Compound	Symmetry	Method	Result
Li2InSn2	I4/mmm	a learned potential, on a structure that the potential relaxed and DFT didn't	volume by a learned potential, on a structure that it relaxed and DFT didn't 21.05 Å³ per atom; formation energy by a learned potential, on a structure that it relaxed and DFT didn't -0.194 eV per atom; energy above rivals by a learned potential, on a structure that it relaxed and DFT didn't 108 meV per atom
BaOI	No. 166	DFT-r2SCAN	highest vibration at Γ, without the longitudinal shift 445 cm⁻¹; strongest Raman line between 120 and 400 cm⁻¹ 244 cm⁻¹; scattering efficiency of the strongest Raman line between 120 and 400 cm⁻¹ 302.4 10⁻⁹ per cm and steradian; scattering efficiency of all the Raman lines between 120 and 400 cm⁻¹, longitudinal ones aside 302.4 10⁻⁹ per cm and steradian; share of the strongest Raman line between 120 and 400 cm⁻¹ in the spectrum's area 48 %
Zn2In2S5	No. 160	r2SCAN+rVV10	formation energy -0.78 eV/atom
LiGeBr3	No. 173	r2SCAN, of the electrons alone, at long wavelengths	birefringence 0.051; refractive index 2.120